First-principles data

Task: estimate the HSE06 hybrid DFT result for a Si<sub>Y</sub>-Hf<sub>Y</sub> pair in bixbyite yttrium(III) oxide.
Answer: (-/2-) thermodynamic transition level above the valence band edge 5.48 eV and (-/2-) thermodynamic transition level below the conduction band edge 0.18 eV

Task: estimate the r2SCAN meta-GGA result for the (001) Zr<sub>2</sub>Pd<sub>2</sub>GaBi surface in I-42d, #122 (terminated by 2 Pd over Zr).
Answer: workfunction 3.8 eV

Q: What does r2SCAN meta-GGA give for the (10-10) ZrCoGa surface in P-62m, #189 (terminated by a half-occupied layer of ZrCoGa over Ga)?
A: The local moment on the cobalt atoms nearest the surface is 1.48 μ_B.

Q: What does DD-RSH-CAM give for a S<sub>O</sub> center in yttrium ultraphosphate in C2/c, #15 (8f site at (0.08, 0.07, 0.09))?
A: The (2+/+) thermodynamic transition level above the valence band edge is 3.17 eV, the (2+/+) thermodynamic transition level below the conduction band edge is 7.19 eV, the (+/0) thermodynamic transition level above the valence band edge is 3.43 eV and the (+/0) thermodynamic transition level below the conduction band edge is 6.93 eV.

Task: estimate the r2SCAN+U result for a statistically disordered mixed crystal of Co<sub>0.75</sub>Mg<sub>0.25</sub>F<sub>2</sub> in P4<sub>2</sub>/mnm, #136.
Answer: average Co–F bond length 2.04 Å and average Mg–F bond length 2.00 Å

Task: estimate the r2SCAN meta-GGA result for a random alloy of Mg0.631Zn0.369O in Fm-3m.
Answer: mixing enthalpy ΔH<sub>mix</sub> -2.7 meV/atom, regular-solution interaction parameter -0.023 eV per shared site, ρ<sub>calc</sub> 4.87 g/cc and departure of the cell volume from Vegard's law (positive if larger) 0.1 %

Task: estimate the r2SCAN meta-GGA result for Ba2MgUO6 (100) in Fm-3m, #225 (outermost layer MgUO4, subsurface Ba2O2, from the bulk band edges).
Answer: valence band maximum below the vacuum level 4.8 eV

Q: What does r2SCAN meta-GGA give for Si in dilute solid solution in antiperovskite Mn<sub>3</sub>SnN in Pm-3m, #221 (remark: it replaces Sn)?
A: The solution energy E<sub>sol</sub> at solute saturation is 1.19 eV and the solute misfit volume is -8.7 Å³ per solute atom.

Q: What does r2SCAN with HSE06 band edges give for a Sb<sub>Ge</sub> center in trirutile lithium hexafluorogermanate?
A: The (+/0) thermodynamic transition level above the valence band edge is 5.41 eV, the (+/0) thermodynamic transition level below the conduction band edge is 3.40 eV, the (0/-) thermodynamic transition level above the valence band edge is 5.74 eV and the (0/-) thermodynamic transition level below the conduction band edge is 3.07 eV.

Task: estimate the r2SCAN with HSE06 band edges result for Ruddlesden-Popper dibarium stannate in I4/mmm, #139.
Answer: p-type Fermi-level pinning energy relative to the valence band maximum 0.77 eV and n-type pinning energy below the conduction band minimum -0.02 eV

Q: What does HSE06 hybrid DFT give for the (11-20) CdAl<sub>4</sub>Sb<sub>4</sub>S surface in R3m, #160 (terminated by CdAl<sub>4</sub>Sb<sub>4</sub>S over CdAl<sub>4</sub>Sb<sub>4</sub>S, from the bulk band edges)?
A: The CBM depth below vacuum is 3.9 eV.

Q: What does r2SCAN+rVV10 give for the (111) Cu<sub>2</sub>CdSiTe<sub>2</sub>Se<sub>2</sub> surface in Fmm2, #42 (terminated by a half-occupied layer of Cd over Te, from the bulk band edges)?
A: The valence band maximum below the vacuum level is 4.5 eV.

Task: estimate the r2SCAN with HSE06 band edges result for N on O's site in BiBO3 in P21/c (site 4e at 0.26 0.02 0.36).
Answer: ZPL position for electron capture by a center of charge 0 3.32 eV, Franck-Condon shift d<sub>FC</sub> for capture of an electron by a center of charge 0 1.10 eV, mean phonon energy E<sub>ph</sub> for capture of an electron by the 0 charge state 66 meV, lower bound to the Huang-Rhys S factor for electron capture at a centre in charge state 0 16.5, classical energy barrier to non-radiative electron capture by the defect in charge state 0 1.13 eV and vertical emission energy for radiative electron capture by the 0 state 2.22 eV

Task: estimate the r2SCAN meta-GGA result for the (20-1) surface of In2F3 in C2/m (ending in F over In).
Answer: outward relaxation of surface F atoms relative to the slab center -0.15 Å

Q: What does r2SCAN meta-GGA give for the (100) surface of MgCr2Se4 in Fd-3m (ending in half a plane of Mg over 2 Se, from the bulk band edges)?
A: The valence band maximum below the vacuum level is 5.8 eV.

Task: estimate the HSE06 hybrid DFT result for the (110) surface of AgMg2AlS4 in I-42m (ending in S over 2 Mg, from the bulk band edges).
Answer: CBM depth below vacuum 3.2 eV

Task: estimate the r2SCAN+rVV10 with HSE06 band edges result for a Te<sub>Bi</sub> center in CaAgBi in P6<sub>3</sub>mc, #186 (defect formation energy minimized over growth conditions).
Answer: defect formation energy with E<sub>F</sub> halfway between the VBM and CBM 1.66 eV

Q: What does r2SCAN meta-GGA give for the (011) surface of NaYTiO4 in Pbcm (ending in 2 O over Na2Y2Ti2O4)?
A: The energy of filled surface states above the top of the valence band is 0.14 eV and the azimuthally averaged tensile surface stress is 0.9 N/m.

Q: What does r2SCAN meta-GGA give for the (010) LaFe<sub>2</sub>Al<sub>8</sub> surface in Pbam, #55 (terminated by Al over LaAl)?
A: The outward relaxation of surface Al atoms relative to the slab center is -0.03 Å.

Q: What does HSE06 hybrid DFT give for F on O's site in Hf3ZrO8 in P1 (site 1a at 0.34 0.64 0.6)?
A: The (+/0) thermodynamic transition level above the valence band edge is 5.28 eV, the (+/0) thermodynamic transition level below the conduction band edge is 0.50 eV, the (0/-) thermodynamic transition level above the valence band edge is 5.50 eV and the (0/-) thermodynamic transition level below the conduction band edge is 0.28 eV.

Q: What does r2SCAN+rVV10 with HSE06 band edges give for a H<sub>i</sub> center in cubic potassium cesium antimonide (defect formation energy minimized over growth conditions) (remark: further charges may be stable)?
A: The E<sub>form</sub> at the VBM (q = +1) is 0.49 eV, the E<sub>form</sub> at the VBM (q = 0) is 1.77 eV and the E<sub>form</sub> at the VBM (q = -1) is 2.96 eV.

Task: estimate the HSE06 hybrid DFT result for a H<sub>i</sub>-Ti<sub>Hf</sub> pair in hafnium dioxide in Pca2<sub>1</sub>, #29.
Answer: metastable (4-/5-) thermodynamic transition level above the valence band edge 5.93 eV and metastable (4-/5-) thermodynamic transition level below the conduction band edge 0.16 eV

Task: estimate the r2SCAN with HSE06 band edges result for a Li<sub>Mg</sub> center in clinopyroxene magnesium metagermanate (4e site at (0, 0.73, 0.25), most favorable growth conditions for the defect) (remark: further charges may be stable).
Answer: E<sub>form</sub> at the VBM (q = 0) 1.69 eV and E<sub>form</sub> at the VBM (q = -1) 3.14 eV

Q: What does r2SCAN meta-GGA give for the (10-10) surface of YZnSn in P63/mmc (ending in half a plane of Y over ZnSn)?
A: The surface energy per unit area is 1.4 J/m2.